DFT results

1. Mo(CO)6/Ge(100)-(2×1) with OH and H on opposite ends of each dimer and every OH on the same side of the row, adsorbed as the whole molecule, 0.78 per square nanometre: HSE06-D3//r2SCAN+rVV10 (remark: not checked against measurements) adsorption energy E_ads (negative = exothermic) -0.67 eV